Simulation summary

We ran HSE06+BSE on ScBN2 in R3m and found that its lowest direct exciton binding energy is 0.330 eV, its energy of the lowest optically active exciton is 2.820 eV and its BSE refractive index at 589 nm is 2.789.